DFT results

Calculations on Mg substituting for one Ti atom 1.0 Å beneath the Si-terminated (021) surface of C49-TiSi<sub>2</sub> (axes a < c < b, Mg relaxes off the site) with rev-vdW-DF2 (remark: the real surface would probably be partly covered by its own adatoms) yield a height of Mg above the clean surface's top atoms of 0.07 Å, a displacement of Mg from the lattice site of 1.13 Å, a distance from Mg to the nearest Si of 2.60 Å, a Bader charge of Mg of 1.44 e and a largest displacement of a host atom of 0.17 Å.

Calculations on Mg in place of one Si atom in the top plane of the Si-terminated ZrSi2(021) surface (axes c < a < b) with rev-vdW-DF2 (remark: metastable, as the impurity lies lower away from the site) yield a height of Mg above the clean surface's top atoms of 0.67 Å, a displacement of Mg from the lattice site of 0.67 Å, a distance from Mg to the nearest Si of 2.82 Å, a distance from Mg to the nearest Zr of 3.12 Å, a Bader charge of Mg of 0.67 e and a largest displacement of a host atom of 0.20 Å.

With rev-vdW-DF2, we obtain for Mg in place of one Ta atom 3.3 Å below the N-terminated ε-TaN(10-11) surface a height of Mg above the clean surface's top atoms of -3.29 Å, a displacement of Mg from the lattice site of 0.05 Å, a distance from Mg to the nearest N of 2.05 Å, a distance from Mg to the nearest Ta of 2.96 Å, a Bader charge of Mg of 1.58 e and a largest displacement of a host atom of 0.16 Å.

With rev-vdW-DF2, we obtain for Mg in place of one Ti atom 0.4 Å below the Si/Ti-terminated TiSi(210) surface (axes b < c < a) a height of Mg above the clean surface's top atoms of -0.10 Å, a displacement of Mg from the lattice site of 0.33 Å, a distance from Mg to the nearest Si of 2.61 Å, a Bader charge of Mg of 1.46 e and a largest displacement of a host atom of 0.10 Å.